r2SCAN+rVV10 gives C2H2 on an amorphous SiO2 film surface with [OH] = 4.1 nm⁻² (molecularly adsorbed at 0.69 per nm²) (remark: one small patch, and a learned potential made the glass; the surface is metastable, as it has a lower form; at best metastable, as a reacted form is lower in r2SCAN+rVV10) a surface deformation energy of 0.02 eV, a deformation energy of the adsorbate of 0.00 eV, a ΔE_int of the deformed adsorbate and slab of -0.49 eV, a non-local dispersion part of the adsorption energy of -0.13 eV, a ΔZPE_ads of 0.03 eV and a maximum adsorbate vibrational wavenumber (harmonic approximation) of 3464 cm-1.